- Ti₃Ta₂NbRu₆ in #99, neutral Ta monovacancy (V_{Ta}) (next to 8 Ru, 4 Ta and 2 Ti), vs. pure elements, 24 atoms/cell: AM05 (remark: doubtful: it includes the strain energy of another functional's geometry) formation enthalpy 1.79 eV
- RuNi₂Cu₂Al₅ (110) surface in #123, 8.4 Å thick film: PBEsol work function Φ 4.80 eV
- Ti₄GaC₂Se (112̄0) surface in #187, 6.3 Å thick film: r²SCAN+D3(BJ)-ATM work function Φ 3.56 eV
- Y5Cd in P4/mmm: PET-MAD-S 1.6 (machine-learned potential) bulk modulus K 41 GPa
- WP2 in C2/m, V substituting for W, 8.33% V: PBEsol+DMFT highest long-lived on-site d-electron moment in the paramagnetic (PM) phase 0.253 μB, largest equal-time local magnetic moment of any d shell 1.810 μB
- TaIrSi in Pnma, Ti substituting for Ta, 1 in 8: HSE06 mean density of states in a window of roughly ±0.4 eV centred on EF 0.239 states/eV per atom
- In₃TiGa₅Sb₉ in #9, pair in the far arrangement: HSE06 calculated largest spacing between adjacent energy levels near the Fermi level 1.069 eV, calculated E_gap (HOMO-LUMO) 1.069 eV, total spin magnetic moment of the cell 2 μB, maximum spin magnetic moment on a single atom 0.979 μB, E(pair) − E(isolated defects) 0.003 eV
- CsSnS₃, film, in (110) orientation,, ~7 Å thick, outermost S replaced by Se: PBEsol electron affinity (EA) 3.20 eV
- CuBiO₃ (100) surface in #62, 6.6 Å thick film: HISS (remark: doubtful) electron affinity (EA) 5.82 eV
- NbFeP (010) surface in #62, 3.6 Å thick film: PBEsol net magnetic moment μ 0.28 Bohr magnetons per atom
- LaPtGa₂Ge in #42: r2SCAN volume 20.1 Å³/atom
- ordered InCuHfSe₀.₅S₂.₅ in #6: r2SCAN D_calc 5.886 g/cc, ⟨dNN⟩ 2.532 Å, a-axis length 8.652 Å, unit-cell edge length b 3.720 Å, unit-cell parameter c 8.929 Å, lattice angle β of the conventional cell 110.7 deg
- Y₄ZnC₂Bi (112̄0) surface in #187, 9.1 Å thick film: optPBE-vdW mean density of states in a window of roughly ±0.2 eV centred on EF 0.366 states/eV per atom
- In₃Ga₂AlP₄Sb₂ in #8: PET-MAD-S 1.6 (machine-learned potential) modulus of rigidity (Hill average) 31.29 GPa, Hill-averaged Young's modulus 79.83 GPa, Γ-point frequency of the computational cell's topmost phonon branch 406.0 cm-1, mixing energy relative to In₅AlP₄Sb₂ and Ga₅AlP₄Sb₂ in the Cm structure 23.19 meV atom⁻¹, Voigt-Reuss-Hill Poisson ratio ν_VRH 0.275, HV (empirical estimate) 4.725 GPa
- Zr₇As₄ in #2, Pb substitutional on As (Pb_{As}) (site 4 of 4), substituted fraction x = 1/16: MACE-MPA-0 (machine-learned potential) ΔE_sub 2.64 eV
- Na₅InO₄ (010) surface in #59, 11.4 Å thick film: r²SCAN+D4 E_vac − E_VBM 3.75 eV